DFT results

Task: estimate the HSE result for a (110)-oriented surface of Lu2CdS4 (Fd-3m) (a half layer of Lu termination above S, from the bulk band edges).
Answer: conduction band minimum below the vacuum level 3.8 eV

Q: What does r²SCAN give for a (010)-oriented surface of Ag2Zr(SeO3)2F2 (Cmce) (AgO termination above Se, from the bulk band edges)?
A: The conduction band minimum below the vacuum level is 2.6 eV.

Task: estimate the HSE result for a (10-1)-oriented surface of Ga3AlN4 (Cm) (GaAlN2 termination above Ga2N2, from the bulk band edges).
Answer: conduction band minimum below the vacuum level 2.7 eV

Q: What does r²SCAN give for the (111) surface of Y3ScO6 (Ia-3) (ending in 3 O over 3 O and 3 O, from the bulk band edges)?
A: The conduction band minimum below the vacuum level is 1.9 eV.

Q: What does r²SCAN give for a (010)-oriented surface of cation-ordered orthorhombic ZnTiN2 (ZnTiN2 termination above ZnTiN2, pattern: 2 of 2 that end so, from the bulk band edges)?
A: The conduction band minimum below the vacuum level is 2.1 eV.

Task: estimate the HSE result for a (010)-oriented surface of orthorhombic SrPbO3 (Pnma) (a half layer of O termination above Pb, from the bulk band edges).
Answer: conduction band minimum below the vacuum level 4.7 eV

Task: estimate the HSE result for the (011) surface of PbC2O4·2H2O (Pnma) (ending in H (out of OH) over O (out of OH) and H, from the bulk band edges).
Answer: conduction band minimum below the vacuum level 2.2 eV

Q: What does HSE give for a (11-1)-oriented surface of Tl4Si5O12 (C2/c) (O termination above O and 2 O, from the bulk band edges)?
A: The conduction band minimum below the vacuum level is 2.0 eV.

Task: estimate the r²SCAN result for a (121)-oriented surface of ZnInCrS4 (Imma) (a half layer of S termination above a half layer of Cr, a half layer of S and S, from the bulk band edges).
Answer: conduction band minimum below the vacuum level 4.9 eV

Task: estimate the r2SCAN+U result for the (01-12) surface of Ba2La2NiTe2O12 (R-3) (ending in LaO over O, from the bulk band edges).
Answer: conduction band minimum below the vacuum level 1.9 eV

Task: estimate the HSE result for a (100)-oriented surface of C7H5LaO7S (P-1) (H (out of 4 H) termination above H, O, O, O, C, 3 H (out of 4 H) and LaO, from the bulk band edges).
Answer: conduction band minimum below the vacuum level 2.6 eV

Q: What does HSE give for a (10-11)-oriented surface of Tl2Nb6VCl18 (R-3) (Cl termination above 2 Cl, from the bulk band edges)?
A: The conduction band minimum below the vacuum level is 3.8 eV.